Simulation summary

Task: estimate the DFT-r2SCAN result for N replacing O in Cu2O (space group Pn-3m) (charge -1) (remark: such values missed their lab check, which had only other elements).
Answer: initial-state Cu 2p core-level shift (CLS) in binding energy vs. pristine bulk, mean over 4 atoms 1.8 Å from the defect centre -0.52 eV and initial-state Cu 2p core-level shift (CLS) in binding energy vs. pristine bulk, mean over 11 atoms 3.5 Å from the defect centre -0.59 eV